PBEsol, for the best-conducting or the mean polarisation predicts that Y4PtAg3 (Im-3m) (wavelength: 633, thickness: 10) has a lowest plasmon excitation energy (polarization-averaged or polarized along the best-conducting direction) of 11.40 eV. PBE, for the best-conducting or the mean polarisation gives KPd2Si2 (I4/mmm) (wavelength: 633, thickness: 10) a lowest plasmon excitation energy (polarization-averaged or polarized along the best-conducting direction) of 13.30 eV. r²SCAN, for the best-conducting or the mean polarisation gives Ba2Cd (I4/mmm, no. 139) (wavelength: 633, thickness: 10) a lowest plasmon excitation energy (polarization-averaged or polarized along the best-conducting direction) of 7.37 eV. r²SCAN, for the best-conducting or the mean polarisation predicts that ThRu3Si2 (P6/mmm, no. 191) has a lowest plasmon excitation energy (polarization-averaged or polarized along the best-conducting direction) of 17.42 eV. r²SCAN, for the best-conducting or the mean polarisation gives AcTeS (I4/mmm, no. 139) a lowest plasmon excitation energy (polarization-averaged or polarized along the best-conducting direction) of 2.60 eV. r²SCAN, for the best-conducting or the mean polarisation gives Cs4CdC16 (P-3m1) a lowest plasmon excitation energy (polarization-averaged or polarized along the best-conducting direction) of 2.09 eV. r²SCAN+rVV10, for the best-conducting or the mean polarisation predicts that NaTlI (Cmcm, no. 63) has a lowest plasmon excitation energy (polarization-averaged or polarized along the best-conducting direction) of 2.97 eV. PBE, for the best-conducting or the mean polarisation gives MgPt4Al4 (R-3m, no. 166) (wavelength: 633, thickness: 10) a lowest plasmon excitation energy (polarization-averaged or polarized along the best-conducting direction) of 18.74 eV. r²SCAN, for the best-conducting or the mean polarisation gives C14 Laves phase Na2Ba (P6_3/mmc, no. 194) (wavelength: 633, thickness: 10) a lowest plasmon excitation energy (polarization-averaged or polarized along the best-conducting direction) of 6.23 eV. r²SCAN, for the best-conducting or the mean polarisation predicts that Ca2NiSe (Cmcm, no. 63) has a lowest plasmon excitation energy (polarization-averaged or polarized along the best-conducting direction) of 10.67 eV. r²SCAN, for the best-conducting or the mean polarisation predicts that CaMgP2 (R-3m, no. 166) (remark: above a zero of ε1 at 3.87 eV that is too damped to count) has a lowest plasmon excitation energy (polarization-averaged or polarized along the best-conducting direction) of 15.83 eV. r²SCAN+rVV10, for the best-conducting or the mean polarisation predicts that NiAs-type ScTe (P63/mmc) has a lowest plasmon excitation energy (polarization-averaged or polarized along the best-conducting direction) of 7.66 eV.